Computed values

Crystal; Symmetry; Case; Method; Remark; Result
La12AlSn3; P4/mmm; neutral Ne interstitial, 32-atom cell; GGA-PBEsol; -; DOS within ~0.4 eV of EF 1.094 states/eV per atom
chromium diboride; P6_3/mmc, No. 194; neutral B vacancy defect (site 3 of 3), 48-atom simulation cell; GGA-PBEsol; -; "DOS within ~0.4 eV of EF 0.435 states/eV per atom; electron spin polarization in an energy window around EF -0.43 %; largest local spin magnetic moment μ_spin 0.526 Bohr magnetons"
Ni2AgIn; P-6m2, No. 187; Mg-for-In substitution (9-fold site), site fraction 1/9; r²SCAN+SOC; -; DOS within ~0.4 eV of EF 0.928 states/eV per atom
MgScZr2; Pmm2, No. 25; neutral Mg on the Sc site, 32-atom simulation cell; HSE; -; DOS within ~0.4 eV of EF 0.762 states/eV per atom
In7Sn5; Pmm2, No. 25; Cd-for-Sn substitution (next to 6 In and 6 Sn), site fraction 1/15; HSE; -; DOS within ~0.4 eV of EF 0.409 states/eV per atom
WPt; Amm2, No. 38; Ir-for-Pt substitution (next to 4 Pt and 8 W), site fraction 1/18; BEEF-vdW; -; DOS within ~0.4 eV of EF 0.611 states/eV per atom
Pt2Se3Te; C2/m, No. 12; -; r²SCAN+D3(BJ); -; DOS within ~0.4 eV of EF 0.286 states/eV per atom
Ni2SnAs; Pmmn; Cd substituting for Sn, 1 in 8; r²SCAN; -; DOS within ~0.4 eV of EF 0.506 states/eV per atom
hexagonal palladium silicide; -; Al-for-Pd substitution (11-fold site), 8.33% Al-doped; HISS; -; DOS within ~0.4 eV of EF 0.183 states/eV per atom
BaLaPd2Sb2; P-3m1; -; GGA-PBEsol; doubtful; DOS within ~0.4 eV of EF 0.503 states/eV per atom
SnGe11; R3, No. 146; neutral Sn vacancy defect, 48-atom simulation cell; GGA-PBEsol; -; DOS within ~0.4 eV of EF 0.186 states/eV per atom
La12InSn3; P4/mmm; Ga substituting for Sn (site 1 of 2), 1 in 6; r²SCAN; -; DOS within ~0.4 eV of EF 1.148 states/eV per atom
Y8SiAs4S3; R-3m; Ge substituting for As (site 1 of 2), 1 in 8; SG4; -; DOS within ~0.4 eV of EF 0.234 states/eV per atom
K8Na3Tl13; R-3m; neutral K vacancy (12-fold site), 24-atom cell; HLE17; -; DOS within ~0.4 eV of EF 0.532 states/eV per atom
Hf3Si2; P4/mbm; -; r²SCAN; -; DOS within ~0.4 eV of EF 0.616 states/eV per atom
CaLaAuZn; F-43m, No. 216; Ni-for-Au substitution, site fraction 1/8; HSE; -; DOS within ~0.4 eV of EF 0.582 states/eV per atom
ZrNb2MoN4; P3m1; neutral N interstitial, 32-atom cell; r²SCAN; -; DOS within ~0.4 eV of EF 0.307 states/eV per atom
ScFe4Ga; F-43m; Hf substituting for Sc, 1 in 4; r²SCAN; -; "DOS within ~0.4 eV of EF 0.777 states/eV per atom; electron spin polarization in an energy window around EF -33.92 %; total spin moment ms of the cell 34.46 Bohr magnetons; largest local spin magnetic moment μ_spin 2.506 Bohr magnetons"
Ti2Si3; P6_3/mmc, No. 194; -; HSE; -; DOS within ~0.4 eV of EF 0.371 states/eV per atom
LaPtSb; P6_3mc, No. 186; neutral Sb vacancy defect, 24-atom simulation cell; optB88-vdW; -; DOS within ~0.4 eV of EF 0.335 states/eV per atom
Cu4MnTe4; I-42m, No. 121; -; GGA-PBEsol; -; "DOS within ~0.4 eV of EF 0.425 states/eV per atom; electron spin polarization in an energy window around EF 38.38 %; largest local spin magnetic moment μ_spin 3.514 Bohr magnetons"
Pt3In7; Im-3m; V substituting for In (4-fold site), 1 in 28; GGA-PBEsol; -; "DOS within ~0.4 eV of EF 0.365 states/eV per atom; electron spin polarization in an energy window around EF 24.21 %; largest local spin magnetic moment μ_spin 2.515 Bohr magnetons"
Ba2Ag; P31m, No. 157; -; HSE; -; DOS within ~0.4 eV of EF 0.932 states/eV per atom
RhPtO2; R-3m, No. 166; -; r²SCAN-L; -; DOS within ~0.4 eV of EF 0.150 states/eV per atom